Relaxed structures from a DFT study of CO adsorbed on bare Re(0001)

They can include metastable forms and reference structures, such as a clean host or a free molecule. Learned potentials proposed many of the starting structures, and made any amorphous part.

A slab (CORe64), relaxed in r2SCAN+rVV10 with the first 32 atoms held:
66
Lattice="11.0061 0 0 -5.503 9.5315 0 0 0 24" pbc="T T F"
Re 0 1.589 5
Re 2.752 1.589 5
Re 5.503 1.589 5
Re 8.255 1.589 5
Re -1.376 3.971 5
Re 1.376 3.971 5
Re 4.127 3.971 5
Re 6.879 3.971 5
Re -2.752 6.354 5
Re 0 6.354 5
Re 2.752 6.354 5
Re 5.503 6.354 5
Re -4.127 8.737 5
Re -1.376 8.737 5
Re 1.376 8.737 5
Re 4.127 8.737 5
Re 1.376 0.794 7.226
Re 4.127 0.794 7.226
Re 6.879 0.794 7.226
Re 9.63 0.794 7.226
Re 0 3.177 7.226
Re 2.752 3.177 7.226
Re 5.503 3.177 7.226
Re 8.255 3.177 7.226
Re -1.376 5.56 7.226
Re 1.376 5.56 7.226
Re 4.127 5.56 7.226
Re 6.879 5.56 7.226
Re -2.752 7.943 7.226
Re 0 7.943 7.226
Re 2.752 7.943 7.226
Re 5.503 7.943 7.226
Re -0.008 1.585 9.516
Re 2.749 1.599 9.535
Re 5.506 1.587 9.519
Re 8.253 1.59 9.519
Re -1.382 3.97 9.509
Re 1.381 3.969 9.53
Re 4.117 3.969 9.536
Re 6.88 3.971 9.511
Re -2.754 6.356 9.523
Re -0.002 6.36 9.509
Re 2.75 6.363 9.516
Re 5.502 6.36 9.511
Re -4.133 8.736 9.511
Re -1.375 8.736 9.512
Re 1.374 8.738 9.519
Re 4.128 8.737 9.52
Re 1.372 0.781 11.593
Re 4.135 0.783 11.593
Re 6.881 0.793 11.602
Re 9.632 0.792 11.603
Re -0.011 3.175 11.591
Re 5.517 3.176 11.593
Re 8.257 3.178 11.608
Re -1.375 5.56 11.604
Re 1.372 5.571 11.591
Re 4.137 5.57 11.593
Re 6.879 5.56 11.606
Re -2.751 7.943 11.607
Re 0.001 7.941 11.608
Re 2.754 7.942 11.603
Re 5.503 7.943 11.613
Re 2.75 3.178 11.763
C 2.796 3.17 13.727
O 2.823 3.167 14.878

A slab (CORe64), relaxed in r2SCAN+rVV10 with the first 32 atoms held:
66
Lattice="11.0061 0 0 -5.503 9.5315 0 0 0 24" pbc="T T F"
Re 0 1.589 5
Re 2.752 1.589 5
Re 5.503 1.589 5
Re 8.255 1.589 5
Re -1.376 3.971 5
Re 1.376 3.971 5
Re 4.127 3.971 5
Re 6.879 3.971 5
Re -2.752 6.354 5
Re 0 6.354 5
Re 2.752 6.354 5
Re 5.503 6.354 5
Re -4.127 8.737 5
Re -1.376 8.737 5
Re 1.376 8.737 5
Re 4.127 8.737 5
Re 1.376 0.794 7.226
Re 4.127 0.794 7.226
Re 6.879 0.794 7.226
Re 9.63 0.794 7.226
Re 0 3.177 7.226
Re 2.752 3.177 7.226
Re 5.503 3.177 7.226
Re 8.255 3.177 7.226
Re -1.376 5.56 7.226
Re 1.376 5.56 7.226
Re 4.127 5.56 7.226
Re 6.879 5.56 7.226
Re -2.752 7.943 7.226
Re 0 7.943 7.226
Re 2.752 7.943 7.226
Re 5.503 7.943 7.226
Re -0.007 1.587 9.531
Re 5.498 1.583 9.513
Re 8.248 1.588 9.518
Re -1.371 3.97 9.52
Re 4.14 3.982 9.491
Re 6.881 3.975 9.512
Re -2.754 6.356 9.521
Re -0.002 6.359 9.51
Re 2.744 6.359 9.511
Re 5.504 6.359 9.513
Re -4.128 8.746 9.518
Re -1.374 8.735 9.511
Re 1.373 8.737 9.519
Re 4.122 8.734 9.519
Re 2.746 1.6 9.562
Re 1.381 3.966 9.561
Re 1.356 0.748 11.632
Re 4.143 0.784 11.596
Re 6.877 0.797 11.602
Re 9.621 0.785 11.593
Re -0.052 3.182 11.636
Re 5.486 3.176 11.599
Re 8.244 3.177 11.602
Re 4.122 5.548 11.597
Re -1.374 5.568 11.606
Re 1.378 5.575 11.594
Re 6.873 5.555 11.608
Re -2.743 7.94 11.607
Re 0.002 7.943 11.597
Re 2.754 7.938 11.606
Re 5.499 7.93 11.607
Re 2.759 3.181 11.723
C 1.63 2.522 13.207
O 1.157 2.249 14.256

A slab (CORe64), relaxed in r2SCAN+rVV10 with the first 32 atoms held:
66
Lattice="11.0061 0 0 -5.503 9.5315 0 0 0 24" pbc="T T F"
Re 0 1.589 5
Re 2.752 1.589 5
Re 5.503 1.589 5
Re 8.255 1.589 5
Re -1.376 3.971 5
Re 1.376 3.971 5
Re 4.127 3.971 5
Re 6.879 3.971 5
Re -2.752 6.354 5
Re 0 6.354 5
Re 2.752 6.354 5
Re 5.503 6.354 5
Re -4.127 8.737 5
Re -1.376 8.737 5
Re 1.376 8.737 5
Re 4.127 8.737 5
Re 1.376 0.794 7.226
Re 4.127 0.794 7.226
Re 6.879 0.794 7.226
Re 9.63 0.794 7.226
Re 0 3.177 7.226
Re 2.752 3.177 7.226
Re 5.503 3.177 7.226
Re 8.255 3.177 7.226
Re -1.376 5.56 7.226
Re 1.376 5.56 7.226
Re 4.127 5.56 7.226
Re 6.879 5.56 7.226
Re -2.752 7.943 7.226
Re 0 7.943 7.226
Re 2.752 7.943 7.226
Re 5.503 7.943 7.226
Re 0.003 1.587 9.519
Re 2.75 1.59 9.519
Re 5.495 1.585 9.516
Re 8.252 1.599 9.535
Re -1.386 3.969 9.535
Re 1.377 3.971 9.512
Re 4.121 3.97 9.509
Re 6.884 3.969 9.53
Re -2.753 6.363 9.516
Re -0.001 6.36 9.511
Re 2.749 6.356 9.523
Re 5.501 6.36 9.509
Re -4.13 8.738 9.519
Re -1.376 8.737 9.52
Re 1.37 8.736 9.511
Re 4.128 8.736 9.512
Re 1.377 0.793 11.602
Re 4.129 0.792 11.603
Re 6.875 0.781 11.593
Re 9.638 0.783 11.593
Re 0.013 3.176 11.593
Re 2.753 3.178 11.608
Re 5.491 3.175 11.591
Re -1.367 5.57 11.593
Re 1.376 5.56 11.606
Re 4.127 5.56 11.604
Re 6.874 5.571 11.591
Re -2.749 7.942 11.603
Re 0 7.943 11.613
Re 2.752 7.943 11.607
Re 5.503 7.941 11.608
Re 8.252 3.178 11.763
C 8.282 3.16 13.727
O 8.299 3.149 14.878

A slab (CORe64), relaxed in rev-vdW-DF2 with the first 32 atoms held:
66
Lattice="11.06 0 0 -5.53 9.5782 0 0 0 24.1176" pbc="T T F"
Re 0 1.597 5.024
Re 2.765 1.597 5.024
Re 5.53 1.597 5.024
Re 8.295 1.597 5.024
Re -1.383 3.99 5.024
Re 1.383 3.99 5.024
Re 4.147 3.99 5.024
Re 6.913 3.99 5.024
Re -2.766 6.385 5.024
Re 0 6.385 5.024
Re 2.766 6.385 5.024
Re 5.53 6.385 5.024
Re -4.147 8.78 5.024
Re -1.383 8.78 5.024
Re 1.383 8.78 5.024
Re 4.147 8.78 5.024
Re 1.383 0.798 7.261
Re 4.147 0.798 7.261
Re 6.913 0.798 7.261
Re 9.677 0.798 7.261
Re 0 3.193 7.261
Re 2.765 3.193 7.261
Re 5.53 3.193 7.261
Re 8.295 3.193 7.261
Re -1.383 5.587 7.261
Re 1.383 5.587 7.261
Re 4.147 5.587 7.261
Re 6.913 5.587 7.261
Re -2.766 7.982 7.261
Re 0 7.982 7.261
Re 2.765 7.982 7.261
Re 5.53 7.982 7.261
Re 0.003 1.599 9.592
Re 2.758 1.6 9.596
Re 5.531 1.594 9.556
Re 8.292 1.594 9.556
Re -1.381 3.99 9.561
Re 1.381 3.988 9.592
Re 4.145 3.99 9.555
Re 6.911 3.993 9.561
Re -2.767 6.386 9.561
Re 0.001 6.39 9.556
Re 2.762 6.391 9.556
Re 5.529 6.386 9.561
Re -4.149 8.782 9.555
Re -1.379 8.781 9.556
Re 1.382 8.78 9.564
Re 4.142 8.78 9.556
Re 4.165 0.788 11.648
Re 9.666 0.787 11.647
Re 1.387 5.602 11.647
Re 1.382 0.768 11.728
Re 6.914 0.8 11.655
Re -0.03 3.21 11.724
Re 2.791 3.208 11.728
Re 5.528 3.189 11.658
Re 8.299 3.19 11.656
Re -1.378 5.585 11.656
Re 4.148 5.584 11.657
Re 6.914 5.587 11.666
Re -2.763 7.986 11.658
Re 0 7.979 11.655
Re 2.771 7.978 11.66
Re 5.532 7.983 11.657
C 1.41 2.38 13.166
O 1.361 2.407 14.364

A slab (CORe64), relaxed in vdW-DF2 with the first 32 atoms held:
66
Lattice="11.3362 0 0 -5.6681 9.8175 0 0 0 24.72" pbc="T T F"
Re 0 1.637 5.15
Re 2.835 1.637 5.15
Re 5.668 1.637 5.15
Re 8.503 1.637 5.15
Re -1.417 4.09 5.15
Re 1.417 4.09 5.15
Re 4.251 4.09 5.15
Re 7.085 4.09 5.15
Re -2.835 6.545 5.15
Re 0 6.545 5.15
Re 2.835 6.545 5.15
Re 5.668 6.545 5.15
Re -4.251 8.999 5.15
Re -1.417 8.999 5.15
Re 1.417 8.999 5.15
Re 4.251 8.999 5.15
Re 1.417 0.818 7.443
Re 4.251 0.818 7.443
Re 7.085 0.818 7.443
Re 9.919 0.818 7.443
Re 0 3.272 7.443
Re 2.835 3.272 7.443
Re 5.668 3.272 7.443
Re 8.503 3.272 7.443
Re -1.417 5.727 7.443
Re 1.417 5.727 7.443
Re 4.251 5.727 7.443
Re 7.085 5.727 7.443
Re -2.835 8.181 7.443
Re 0 8.181 7.443
Re 2.835 8.181 7.443
Re 5.668 8.181 7.443
Re 0.004 1.639 9.84
Re 2.826 1.641 9.848
Re 5.669 1.632 9.797
Re 8.499 1.634 9.798
Re -1.413 4.088 9.805
Re 1.417 4.086 9.84
Re 4.25 4.09 9.798
Re 7.084 4.093 9.805
Re -2.836 6.544 9.805
Re 0.001 6.55 9.798
Re 5.668 6.545 9.804
Re 2.832 6.551 9.799
Re -4.251 9.001 9.798
Re -1.413 9 9.797
Re 1.417 8.999 9.809
Re 4.245 8.999 9.799
Re 4.275 0.805 11.937
Re 7.088 0.82 11.946
Re 9.906 0.805 11.937
Re 5.665 3.267 11.949
Re 8.505 3.268 11.947
Re -1.411 5.726 11.947
Re 1.422 5.744 11.937
Re 4.252 5.721 11.946
Re -2.831 8.187 11.949
Re 0 8.178 11.946
Re 5.673 8.184 11.946
Re 1.413 0.782 12.033
Re -0.04 3.296 12.015
Re 2.863 3.294 12.033
Re 7.086 5.726 11.959
Re 2.842 8.176 11.953
C 1.481 2.418 13.499
O 1.394 2.467 14.696

A slab (CORe64), relaxed in RPBE with the first 32 atoms held:
66
Lattice="11.1348 0 0 -5.5674 9.643 0 0 0 24.2808" pbc="T T F"
Re 0 1.608 5.059
Re 2.784 1.608 5.059
Re 5.567 1.608 5.059
Re 8.352 1.608 5.059
Re -1.392 4.018 5.059
Re 1.392 4.018 5.059
Re 4.175 4.018 5.059
Re 6.96 4.018 5.059
Re -2.784 6.428 5.059
Re 0 6.428 5.059
Re 2.784 6.428 5.059
Re 5.567 6.428 5.059
Re -4.175 8.839 5.059
Re -1.392 8.839 5.059
Re 1.392 8.839 5.059
Re 4.175 8.839 5.059
Re 1.392 0.803 7.311
Re 4.175 0.803 7.311
Re 6.96 0.803 7.311
Re 9.743 0.803 7.311
Re 0 3.214 7.311
Re 2.784 3.214 7.311
Re 5.567 3.214 7.311
Re 8.352 3.214 7.311
Re -1.392 5.625 7.311
Re 1.392 5.625 7.311
Re 4.175 5.625 7.311
Re 6.96 5.625 7.311
Re -2.784 8.036 7.311
Re 0 8.036 7.311
Re 2.784 8.036 7.311
Re 5.567 8.036 7.311
Re 5.568 1.604 9.62
Re 8.348 1.604 9.621
Re -1.391 4.017 9.628
Re 4.173 4.018 9.622
Re 6.958 4.02 9.626
Re -2.786 6.429 9.626
Re 0.001 6.433 9.62
Re 2.781 6.434 9.621
Re 5.567 6.429 9.626
Re -4.177 8.842 9.623
Re -1.389 8.84 9.621
Re 1.391 8.84 9.629
Re 4.17 8.839 9.621
Re 0.003 1.61 9.66
Re 2.776 1.611 9.663
Re 1.391 4.013 9.66
Re 4.194 0.793 11.723
Re 6.961 0.806 11.729
Re 9.731 0.792 11.722
Re 5.563 3.211 11.733
Re 8.357 3.212 11.733
Re -1.387 5.622 11.733
Re 1.396 5.641 11.721
Re 4.176 5.622 11.733
Re 6.96 5.624 11.741
Re -2.783 8.041 11.734
Re -0.001 8.033 11.729
Re 2.789 8.033 11.735
Re 5.57 8.037 11.733
Re 1.392 0.777 11.809
Re -0.024 3.228 11.807
Re 2.807 3.227 11.809
C 1.412 2.399 13.262
O 1.382 2.416 14.467
